| crystal | symmetry | system | functional | remark | net spin moment of the cell [μB] | largest spin moment on one atom [μB] |
|---|---|---|---|---|---|---|
| Al2AsInP2 | No. 156 | Cd on the In site (Cd_In), with 25% cadmium | PBE | doubtful: the moment doesn't fit the electron count, so bands are partly filled on this k-mesh | 0.554 | 0.077 |